Task: estimate the r²SCAN result for Ni2GaAl3 (space group P-4m2).
Answer: width of the hyperbolic region 0.00 eV and interband ε2 averaged over 800–2500 nm 19